## Cu2CdGeS2Te2 (Fmm2)
r2SCAN results
remark: doubtful: the gap is so narrow that the bands may be inverted
harmonic mean of the directional hole effective masses: 0.216 m_0

## rubidium silver iridium chloride (Rb₂AgIrCl₆) (No. 164)
PBEsol results
harmonic mean of the directional hole effective masses: 1.843 m_0
isotropic shear modulus μ (Hill approximation): 4.90 GPa
isotropic Young's modulus in the Voigt–Reuss–Hill (VRH) scheme: 13.01 GPa
elastic stiffness constant C11: 25.82 GPa
elastic stiffness constant C12: 8.77 GPa

## As1 Ge1 Mg1 P1 (No. 24)
LDA results
harmonic mean of the directional hole effective masses: 0.210 m_0
isotropic shear modulus μ (Hill approximation): 28.70 GPa
isotropic Young's modulus in the Voigt–Reuss–Hill (VRH) scheme: 75.17 GPa
highest phonon frequency at q = 0 for the cell used in the calculation: 370.6 cm⁻¹
energy of mixing ΔE_mix (reference states: MgGeP₂ and MgGeAs₂, both in space group I4̄2d): 3.974 meV/atom
VRH Poisson's ratio: 0.309

## MgB2GeN4 (I-42m)
M11-L results
remark: doubtful
harmonic mean of the directional hole effective masses: 0.729 m_0

## potassium strontium magnesium phosphide (K₂SrMgP₂) (No. 115)
PBEsol results
remark: doubtful
harmonic mean of the directional hole effective masses: 3.936 m_0

## potassium mercury indium bromide (KHgInBr₆) (No. 149)
TASK results
remark: doubtful
harmonic mean of the directional hole effective masses: 3.582 m_0

## LaScIn2O6 (R-3)
r²SCAN+rVV10 results
remark: doubtful
harmonic mean of the directional hole effective masses: 2.243 m_0

## KN3 (R-3m)
r2SCAN results
harmonic mean of the directional hole effective masses: 2.337 m_0

## In4 S3 Se1 (No. 6)
MS-B86bl results
harmonic mean of the directional hole effective masses: 0.319 m_0

## potassium lead iridium hydride (KPbIrH₆) (No. 156)
mBJ results
harmonic mean of the directional hole effective masses: 2.931 m_0

## Al2 As3 In3 P2 (No. 160)
PBEsol results
harmonic mean of the directional hole effective masses: 0.123 m_0
isotropic shear modulus μ (Hill approximation): 32.79 GPa
isotropic Young's modulus in the Voigt–Reuss–Hill (VRH) scheme: 84.39 GPa
elastic stiffness constant C11: 115.6 GPa
elastic stiffness constant C12: 43.62 GPa

## strontium barium sulfide (SrBa₃S₄) (No. 65)
r2SCAN results
harmonic mean of the directional hole effective masses: 0.609 m_0

## Sc2 Se7 Si2 (No. 12)
SCAN+rVV10 results
harmonic mean of the directional hole effective masses: 0.494 m_0

## Ti3S5O (P31m)
r²SCAN+D3(BJ) results
harmonic mean of the directional hole effective masses: 0.415 m_0
highest phonon frequency at q = 0 for the cell used in the calculation: 473.0 cm⁻¹

## Al2 As1 Bi1 In2 Sb2 (No. 42)
TPSS results
remark: doubtful: the gap is so narrow that the bands may be inverted
harmonic mean of the directional hole effective masses: 0.058 m_0

## Ge1 In2 O6 Si1 (No. 157)
HLE16 results
harmonic mean of the directional hole effective masses: 1.183 m_0